Computed values

DFT-r2SCAN run on orthorhombic ordered Cu2Cd0.5Hg0.5Cl4 [Amm2] finished: E_form = -0.7 eV/atom
DFT-r2SCAN run on hexagonal FeB (iron monoboride) [P-6m2], under uniaxial strain of +1.5% in the [1-100] direction finished: mean strain normal to the load axis = -0.357 %
DFT-r2SCAN run on Zn4Te2SSe [Cm] finished: orientationally averaged effective hole mass (harmonic average) = 0.333 m_e
SevenNet-0 (machine-learned potential) run on orthorhombic ScPtAuCu [Pmmm] finished: volume = 16 Å³ per atom
Stillinger-Weber (force field) run on rhombohedral Cd7S2Se2Te3 [R3m] finished: volume = 29 Å³ per atom
WC run on trigonal Li2SrSe2 [P-3m1] finished: c13 = 23.67 GPa, c33 = 76.76 GPa, c44 = 29.53 GPa, polycrystalline Poisson's ratio ν (Hill average) = 0.220, longitudinal acoustic velocity (polycrystalline average) = 4.441 km/s, transverse wave speed c_T in a polycrystalline solid = 2.660 km/s
DFT-r2SCAN run on orthorhombic Co6PdNi [Pmm2] finished: density of states N(E) averaged over approximately E_F ± 0.2 eV = 0.798 states/eV per atom, spin polarization around the Fermi energy = -65.99 %, maximum atom-resolved spin moment = 1.907 μ_B
DFT-HSE06 run on trigonal YCu3P2 [P-3m1] finished: density of states N(E) averaged over approximately E_F ± 0.2 eV = 0.031 states/eV per atom, isotropic shear modulus μ (Hill approximation) = 39.05 GPa, polycrystalline Young's modulus (Hill) = 105.1 GPa, c11 = 222.0 GPa, c12 = 82.09 GPa, c13 = 65.77 GPa